Computed values

ZrAuGa, (110) film, about 13 Å thick by BEEF-vdW -> calculated band gap 0.00 eV